First-principles data

| formula | space group | system | theory | remark | net spin on the atom (in its Voronoi cell) [electrons] |
|---|---|---|---|---|---|
| HfO2 | Pca21 | La on Hf's site, charge +1, spin 1, about C1 symmetry, nucleus: La with 8 O at 2.28 to 3.03 Å, part of the defect, 4.7 Å from the atom with the most spin | PBEsol on HSE06 geometries | a lower, rearranged state exists; the defect's images may have set the spin's place; the electron may be partly the host's own | 0.051 |